r2SCAN meta-GGA run on amorphous In-Ga-O with In:Ga = 1:5, O atom (bonded to 3 Ga at 1.85 to 1.87 Å), defect-free, melt-quenched sample 5 (remark: such values missed their lab check; a learned potential made the glass) finished: quadrupole coupling C_Q of ¹⁷O = 5.98 MHz, field-gradient asymmetry η = 0.47